At the PBEsol level, the (110) surface of Sr3Au4Cu2 [C2/m] (8.3 Å film) shows a surface energy of 0.8 J/m2.
At the r²SCAN level, a neutral Ir vacancy in Ru4Ir4Co [I4/mmm] (27-atom cell) shows a mean outward shift of the defect site's first shell of neighbours of 0.004 Å and a largest shift of a host atom of 0.058 Å.
According to MACE-MPA-0 (machine-learned potential), Ca2ScO3 [Immm] has a volume of 13 Å³/atom.
At the PBEsol level, a (100)-oriented SrTe3 surface [P-421m] (15.5 Å film) shows an electron affinity of 4.1 eV.